First-principles data

DFT (r2SCAN) gives Mg2Cu3 [Cmce] a g(EF) of 0.36 per eV per atom.